Within r²SCAN, the tetragonal Pb₄SnS₃Te₂(010) surface (space group #107) (6.2 Å film) is found to have an average nearest-neighbor distance of 2.776 Å, a z_max − z_min of the slab's atomic positions of 3.387 Å and a smallest interatomic separation of 2.654 Å.
the orthorhombic ordered TiSe₀.₅S₀.₅(100) surface (space group #44) (8.4 Å film) was studied in GGA-PBE, where its average nearest-neighbor distance equals 2.480 Å, its z_max − z_min of the slab's atomic positions equals 7.466 Å and its smallest interatomic separation equals 2.409 Å.
The (11-20) surface of In5P3As2 (space group R3m) (6.3 Å film) was studied in GGA-PBEsol, where its average nearest-neighbor distance equals 2.560 Å, its z_max − z_min of the slab's atomic positions equals 4.862 Å and its smallest interatomic separation equals 2.512 Å.
the monoclinic BaSeS(010) surface (space group #9) (9.9 Å film) was studied in GGA-PBE, where its average nearest-neighbor distance equals 2.561 Å, its z_max − z_min of the slab's atomic positions equals 8.038 Å and its smallest interatomic separation equals 2.262 Å.
Within PBE+D3(BJ), an isolated sheet of monoclinic MoReS₄ (space group #8) (1 layer) is found to have an average nearest-neighbor distance of 2.389 Å, a thickness d from the bottommost to the topmost atom of 3.310 Å, a unit-cell parameter a of 3.097 Å and a b-axis length of 5.488 Å.
Within GGA-PBEsol, the (10-10) surface of TaMoN2 (space group P-3m1) (5.0 Å film) is found to have an average nearest-neighbor distance of 2.108 Å, a z_max − z_min of the slab's atomic positions of 3.754 Å and a smallest interatomic separation of 2.095 Å.
An isolated sheet of rhombohedral Sc₂F₃Br₃ (space group #146) (3 layers) was studied in PBE+D3(BJ), where its average nearest-neighbor distance equals 2.283 Å, its thickness d from the bottommost to the topmost atom equals 13.86 Å and its average interlayer spacing equals 5.619 Å.
Within GGA-PBEsol, the (100) surface of KZnBi (space group P4/nmm) (11.8 Å film) is found to have an average nearest-neighbor distance of 2.989 Å, a z_max − z_min of the slab's atomic positions of 9.930 Å and a smallest interatomic separation of 2.730 Å.
the rhombohedral FePd(112̄0) surface (space group #166) (5.3 Å film) was studied in GGA-PBEsol, where its average nearest-neighbor distance equals 2.488 Å, its z_max − z_min of the slab's atomic positions equals 4.029 Å and its smallest interatomic separation equals 2.409 Å.
the trigonal In₂CO(112̄0) surface (space group #156) (5.6 Å film) was studied in GGA-PBE, where its average nearest-neighbor distance equals 2.160 Å, its z_max − z_min of the slab's atomic positions equals 4.120 Å and its smallest interatomic separation equals 2.134 Å.
Within GGA-PBEsol, the (100) surface of PtNiGe2 (space group Pmn21) (5.4 Å film) is found to have an average nearest-neighbor distance of 2.372 Å, a z_max − z_min of the slab's atomic positions of 3.566 Å and a smallest interatomic separation of 2.301 Å.
the cubic Mo₄GaS₈(001) surface (space group #216) (14.5 Å film) was studied in GGA-PBEsol, where its average nearest-neighbor distance equals 2.308 Å, its z_max − z_min of the slab's atomic positions equals 12.34 Å and its smallest interatomic separation equals 2.266 Å.
the hexagonal HfC(0001) surface (space group #194) (9.3 Å film) was studied in GGA-PBE, where its average nearest-neighbor distance equals 2.221 Å, its z_max − z_min of the slab's atomic positions equals 6.811 Å and its smallest interatomic separation equals 2.219 Å.
Within GGA-PBE, the (001) surface of α-cristobalite SiO2 (space group P41212) (8.8 Å film) is found to have an average nearest-neighbor distance of 1.596 Å, a z_max − z_min of the slab's atomic positions of 8.084 Å and a smallest interatomic separation of 1.523 Å.
Within GGA-PBEsol, the dhcp Ag(101̄0) surface (9.9 Å film) is found to have an average nearest-neighbor distance of 2.832 Å, a z_max − z_min of the slab's atomic positions of 8.805 Å and a smallest interatomic separation of 2.792 Å.
Within GGA-PBEsol, the monoclinic IrPtSi₂(010) surface (space group #11) (5.3 Å film) is found to have an average nearest-neighbor distance of 2.352 Å, a z_max − z_min of the slab's atomic positions of 3.423 Å and a smallest interatomic separation of 2.316 Å.
Within GGA-PBEsol, the B2 CoAl(110) surface (space group #221) (8.0 Å film) is found to have an average nearest-neighbor distance of 2.412 Å, a z_max − z_min of the slab's atomic positions of 6.181 Å and a smallest interatomic separation of 2.382 Å.
A slab model of the (001) surface of LuS (about 11 Å thick, with Zr for the outermost Lu) was studied in GGA-PBEsol, where its average nearest-neighbor distance equals 2.599 Å, its thickness d from the bottommost to the topmost atom equals 8.451 Å and its substituent–host nearest-neighbor distance in the film equals 2.512 Å.
the trigonal FeCoNi(112̄0) surface (space group #156) (6.1 Å film) was studied in GGA-PBEsol, where its average nearest-neighbor distance equals 2.365 Å, its z_max − z_min of the slab's atomic positions equals 4.929 Å and its smallest interatomic separation equals 2.308 Å.
Within GGA-PBE, the (11-20) surface of Mg2SSe (space group R3m) (10.3 Å film) is found to have an average nearest-neighbor distance of 2.464 Å, a z_max − z_min of the slab's atomic positions of 8.817 Å and a smallest interatomic separation of 2.367 Å.
The (11-20) surface of MgBi (space group P-6m2) (9.1 Å film) was studied in GGA-PBEsol, where its average nearest-neighbor distance equals 3.007 Å, its z_max − z_min of the slab's atomic positions equals 6.798 Å and its smallest interatomic separation equals 2.957 Å.
Within GGA-PBEsol, the orthorhombic CoFe(010) surface (space group #65) (4.0 Å film) is found to have an average nearest-neighbor distance of 2.364 Å, a z_max − z_min of the slab's atomic positions of 2.050 Å and a smallest interatomic separation of 2.306 Å.
Within PBE+D3(BJ), an isolated sheet of monoclinic ordered Zr₀.₅Ti₀.₅Se₂ (space group #10) (1 layer) is found to have an average nearest-neighbor distance of 2.593 Å, a thickness d from the bottommost to the topmost atom of 3.215 Å, a unit-cell parameter a of 3.623 Å and a b-axis length of 6.276 Å.
Within GGA-PBE, a (110)-oriented surface of β-brass (CuZn) (space group #221) (18.8 Å film) is found to have an average nearest-neighbor distance of 2.555 Å, a z_max − z_min of the slab's atomic positions of 17.01 Å and a smallest interatomic separation of 2.529 Å.